Crystal & Space group & System & Method & Remark & Result & measured \\
\hline
ordered Mg0.5Zn0.5O & Pmc2_1 & uniaxial strain ∥ [100]: +1.6% & r²SCAN & doubtful & orientationally averaged effective hole mass (harmonic average) 1.084 m_e & - \\
PbAl2HfO6 & P4/mmm & - & GGA-PBE & doubtful & orientationally averaged effective hole mass (harmonic average) 2.432 m_e & - \\
LaScSi2O7 & C2 & -1% isotropic strain within the (001) plane & GGA-PBE & doubtful & orientationally averaged effective hole mass (harmonic average) 2.117 m_e & - \\
GeMoAs2F4 & Amm2 & - & mBJ & - & orientationally averaged effective hole mass (harmonic average) 1.259 m_e & - \\
Pb4GeSe3Te2 & Cm & using the Pb4SnSe3Te2 cell parameters & PW91 & - & orientationally averaged effective hole mass (harmonic average) 0.202 m_e & - \\
Sn3HfTi2O9 & P4mm & - & GGA-PBE & - & orientationally averaged effective hole mass (harmonic average) 0.561 m_e & - \\
InTe & P-6m2 & -1.5% biaxial strain in the (0001) plane & PBE+D3(BJ) & - & orientationally averaged effective hole mass (harmonic average) 0.138 m_e; energy relative to the unstrained structure 3.592 meV atom⁻¹; average in-plane stress (σxx + σyy)/2 (tensile > 0) -0.981 GPa & unstrained InTe (tetragonal, I4/mcm): hole mass 0.26 m_e \\
Ga2BiSe4 & P4/nnc & - & MS2 & - & orientationally averaged effective hole mass (harmonic average) 0.870 m_e & - \\
RbLiTa2O6 & Pmm2 & +2% uniaxial strain along [100] & SCAN & doubtful & orientationally averaged effective hole mass (harmonic average) 1.758 m_e & - \\
Sn2ZrTiO6 & Amm2 & - & GGA-PBEsol & doubtful & orientationally averaged effective hole mass (harmonic average) 0.549 m_e & - \\
anatase-type stannic oxide & - & -1.2% isotropic strain within the (001) plane & r²SCAN & doubtful & orientationally averaged effective hole mass (harmonic average) 3.784 m_e & - \\
Y2ScTaO7 & Cmmm & - & GGA-PBE & - & orientationally averaged effective hole mass (harmonic average) 1.605 m_e & - \\
InSbNAs & R3m & - & GGA-PBE & doubtful: the gap is so narrow that the bands may be inverted & orientationally averaged effective hole mass (harmonic average) 0.229 m_e & - \\
Li4AsH & I41/a & - & PW91 & - & orientationally averaged effective hole mass (harmonic average) 0.999 m_e & - \\
yttrium orthoaluminate & Imma & uniaxial strain ∥ [100]: -2.25%, transverse dimensions constant & GGA-PBEsol & - & orientationally averaged effective hole mass (harmonic average) 0.945 m_e; energy relative to the unstrained structure 6.734 meV atom⁻¹; uniaxial stress σ (positive in tension) -9.300 GPa & - \\
cubic perovskite CaHfO3 & Pm-3m & - & GGA-PBE & doubtful & orientationally averaged effective hole mass (harmonic average) 1.283 m_e & - \\
YSc2In2N5 & Immm & +1.6% biaxial strain in (001), no Poisson relaxation & GGA-PBE & doubtful & orientationally averaged effective hole mass (harmonic average) 0.329 m_e & - \\
YGaAl2N4 & P-42m & - & GGA-PBEsol & - & orientationally averaged effective hole mass (harmonic average) 1.596 m_e; shear modulus (VRH average) 58.73 GPa; Young's modulus E in the Hill approximation 157.6 GPa; C11 215.9 GPa; C12 137.2 GPa & - \\
ScGe2TaO6 & Amm2 & - & TPSS & - & orientationally averaged effective hole mass (harmonic average) 0.812 m_e & - \\
SnTiS4 & P3m1 & on the lattice of SnGeS4 & r²SCAN & - & orientationally averaged effective hole mass (harmonic average) 0.278 m_e & - \\
WMoS2Se2 & P-6m2 & - & LDA & - & orientationally averaged effective hole mass (harmonic average) 0.820 m_e & - \\
CsAuF2 & R-3m & - & PBEsol+U & doubtful: the gap is so narrow that the bands may be inverted & orientationally averaged effective hole mass (harmonic average) 1.806 m_e & - \\
Pb2ZrTiO6 & Pmm2 & -2.25% biaxial strain in the (100) plane & GGA-PBE & - & orientationally averaged effective hole mass (harmonic average) 0.709 m_e; energy relative to the unstrained structure 8.693 meV atom⁻¹; average in-plane stress (σxx + σyy)/2 (tensile > 0) -4.586 GPa & - \\
aluminum nitride & - & - & GGA-PBEsol & - & orientationally averaged effective hole mass (harmonic average) 0.674 m_e & - \\
WMo3S4Te4 & Pm & - & LDA & - & orientationally averaged effective hole mass (harmonic average) 1.224 m_e & - \\
Sr2TiSnO6 & I4/m & +1.2% isotropic strain within the (001) plane & optB88-vdW & doubtful & orientationally averaged effective hole mass (harmonic average) 1.907 m_e & - \\
ZrPtSSe3 & - & isolated sheet & GLLB-SC & - & orientationally averaged effective hole mass (harmonic average) 0.384 m_e & - \\
rubidium molybdate & Fd-3m & - & GGA-PBE & - & orientationally averaged effective hole mass (harmonic average) 3.175 m_e; shear modulus (VRH average) 18.24 GPa; Young's modulus E in the Hill approximation 47.06 GPa; C11 70.94 GPa; C12 20.56 GPa & - \\
CdCl2-type nickel(II) chloride & R-3m & -2% isotropic strain within the (0001) plane & PBE+D3(BJ) & - & orientationally averaged effective hole mass (harmonic average) 1.183 m_e; largest on-site spin moment 1.435 Bohr magnetons; energy relative to the unstrained structure 6.550 meV atom⁻¹; average in-plane stress (σxx + σyy)/2 (tensile > 0) -2.556 GPa & unstrained NiCl2 (CdCl2 type, R-3m): ordered moment 2.11 μB (for Ni) \\
K2PbBr6 & P4/mnc & - & GGA-PBE & - & orientationally averaged effective hole mass (harmonic average) 1.434 m_e & - \\
Ag2TaNbO6 & R-3 & - & GGA-PBE & - & orientationally averaged effective hole mass (harmonic average) 1.903 m_e & - \\
elpasolite Cs2KInF6 & Fm-3m & - & mBJ & doubtful: the k-points may have missed a band edge, or a crossing of bands & orientationally averaged effective hole mass (harmonic average) 4.111 m_e & - \\